Within DD-r²SCAN, the Ti_B defect in cubic BAs (space group #216) (ground-state configuration in each charge state) (remark: not checked against measurements) is found to have an Ω_rel at q = 0 of 20.9 Å3, a lower bound over defect orientations of the formation energy change per unit tensile biaxial strain in the (001) plane, defect charge 0 of -311 meV/%, a maximum dE_f/dε over defect orientations for biaxial tensile strain in the (001) plane, charge state 0 of -253 meV/%, a dE_f/dε for uniaxial stress ∥ [110] (ε > 0 in tension, q = 0, min. over orientations) of -153 meV/% and a strain derivative of the defect formation energy for uniaxial stress along [110] (tensile strain positive), charge state 0, maximum over defect orientations of -124 meV/%.
The V_Si-Ge_Si associate in quartz (SiO2) (space group #154) (ground-state configuration in each charge state) was studied in HSE06 (remark: depends on the cell's size; not checked against measurements), where its V_rel (q = -1, EF = VBM) equals -61.0 Å3 and its V_rel (q = -1, EF = CBM) equals -77.8 Å3.
Within DD-r²SCAN, the Ca_Al-C_O associate in α-Al2O3 (ground-state configuration in each charge state) (remark: not checked against measurements) is found to have a V_rel (q = +1, EF = VBM) of 18.1 Å3, a V_rel (q = +1, EF = CBM) of 26.1 Å3, a formation energy shift per percent of tensile biaxial (001) strain, q = +1, at EF = EV of -283 meV/%, a dE_f/dε for uniaxial stress ∥ [100] (ε > 0 in tension, q = +1, EF = E_VBM, min. over orientations) of -133 meV/% and a strain coefficient of the formation energy (tension positive) for uniaxial loading along [100] with free lateral relaxation, most positive over orientations, charge +1, Fermi level at EV of -82 meV/%.
Within HSE06, the Zr_Y-Ge_Y associate in cubic Y2O3 (space group #206) (ground-state configuration in each charge state) (remark: not checked against measurements) is found to have an Ω_rel at q = 0 of -3.0 Å3, a lower bound over defect orientations of the formation energy change per unit tensile biaxial strain in the (001) plane, defect charge 0 of -29 meV/%, a maximum dE_f/dε over defect orientations for biaxial tensile strain in the (001) plane, charge state 0 of 72 meV/%, a dE_f/dε for uniaxial stress ∥ [110] (ε > 0 in tension, q = 0, min. over orientations) of -20 meV/% and a strain derivative of the defect formation energy for uniaxial stress along [110] (tensile strain positive), charge state 0, maximum over defect orientations of 62 meV/%.
Ge on Al's site next to Li on Al's site in wurtzite AlN (space group P63mc) (in its lowest form at each charge) was studied in DD-r²SCAN (remark: not checked against measurements), where its V_rel (q = -1, EF = VBM) equals 3.2 Å3, its V_rel (q = -1, EF = CBM) equals -3.8 Å3, its formation energy shift per percent of tensile biaxial (001) strain, q = -1, at EF = EV equals -185 meV/%, its dE_f/dε for uniaxial stress ∥ [100] (ε > 0 in tension, q = -1, EF = E_VBM, min. over orientations) equals -67 meV/% and its strain coefficient of the formation energy (tension positive) for uniaxial loading along [100] with free lateral relaxation, most positive over orientations, charge -1, Fermi level at EV equals -65 meV/%.
Within DD-r²SCAN, P on Si's site next to Ti on Hf's site in HfSiO4 (space group I41/amd) (in its lowest form at each charge) (remark: not checked against measurements) is found to have a V_rel (q = +1, EF = VBM) of -8.7 Å3, a V_rel (q = +1, EF = CBM) of -4.8 Å3, a formation energy shift per percent of tensile biaxial (001) strain, q = +1, at EF = EV of 192 meV/%, a dE_f/dε for uniaxial stress ∥ [100] (ε > 0 in tension, q = +1, EF = E_VBM, min. over orientations) of 87 meV/% and a strain coefficient of the formation energy (tension positive) for uniaxial loading along [100] with free lateral relaxation, most positive over orientations, charge +1, Fermi level at EV of 95 meV/%.
Within HSE06, the Sr_Hf-Sr_Hf associate in HfO2 (space group #29) (ground-state configuration in each charge state) (remark: not checked against measurements) is found to have a V_rel (q = -2, EF = VBM) of 29.5 Å3, a V_rel (q = -2, EF = CBM) of 26.7 Å3, a formation energy shift per percent of tensile biaxial (001) strain, q = -2, at EF = EV of -506 meV/% and a strain sensitivity of the charged-state formation energy at the VBM, q = -2, uniaxial tensile stress along [100], signed per unit tensile strain of -76 meV/%.
Si on La's site next to Zr on La's site in hexagonal La2O3 (space group P-3m1) (in its lowest form at each charge) was studied in HSE06 (remark: not checked against measurements), where its V_rel (q = +2, EF = VBM) equals -5.7 Å3, its V_rel (q = +2, EF = CBM) equals -4.0 Å3, its formation energy shift per percent of tensile biaxial (001) strain, q = +2, at EF = EV equals 408 meV/%, its dE_f/dε for uniaxial stress ∥ [100] (ε > 0 in tension, q = +2, EF = E_VBM, min. over orientations) equals 68 meV/% and its strain coefficient of the formation energy (tension positive) for uniaxial loading along [100] with free lateral relaxation, most positive over orientations, charge +2, Fermi level at EV equals 70 meV/%.